Calculated properties

compound	case	method	remark	result
CH2C(CH2)CHO adsorbed on Ru(10-11)	-	RPBE//rev-vdW-DF2	the same calculation in rev-vdW-DF2 missed its lab check	ΔE_form with CH4, H2O and H2 gases as the energy reference 4.66 eV
amorphous InGaZnO4	Ga atom (bonded to 5 O; to 6 O without the defect; 2.45 Å from the defect) at an O vacancy holding one H (charge -1; as H on metal; the missing O was bonded to 1 In, 2 Ga and 1 Zn; nearest metals Zn at 1.8 Å, Ga at 2.2 Å, Ga at 2.4 Å, In at 2.5 Å and Ga at 2.9 Å)	r2SCAN	such values missed their lab check; a learned potential made the glass; it may ionize in a larger cell; metals trap two of the electrons, and in HSE06 such forms are almost never as stable as charge +1; includes a lasting rearrangement of the glass	⁷¹Ga quadrupole coupling constant (C_Q) 27.8 MHz; ηQ 0.38